Calculated properties

Q: What does r2SCAN give for Ga₄Pt₆Sr [P6̄m2, hexagonal] (remark: metallic, and in good metals electrons carry most of the heat)?
A: The Pugh's ductility index (B/G) is 3.15, the longitudinal elastic wave velocity (vl) is 4.12 km s⁻¹, the S-wave velocity VS is 1.95 km s⁻¹, the average speed of sound is 2.19 km s⁻¹, the Debye temperature is 255 K and the amorphous limit of the lattice thermal conductivity is 0.68 W/(m K).

Q: What does r2SCAN give for La₂As₄O₉ [P1̄, triclinic]?
A: The Pugh's ductility index (B/G) is 1.43, the longitudinal elastic wave velocity (vl) is 3.54 km s⁻¹, the S-wave velocity VS is 2.13 km s⁻¹, the average speed of sound is 2.36 km s⁻¹, the Debye temperature is 275 K and the amorphous limit of the lattice thermal conductivity is 0.67 W/(m K).